{"formula": "isolated C⁰–Br⁰ atom pair", "case": "zero of energy at infinitely separated atoms, lowest electronic state obtained", "xc": "scalar-relativistic PBE0", "remark": "not checked against measurements", "E_int at R = 0.125 Å [eV]": 9934.7, "E_int at R = 0.15 Å [eV]": 7156.9, "E_int at R = 0.2 Å [eV]": 4098.9, "E_int at R = 0.25 Å [eV]": 2612.2, "E_int at R = 0.3 Å [eV]": 1790.0, "E_int at R = 0.35 Å [eV]": 1244.4}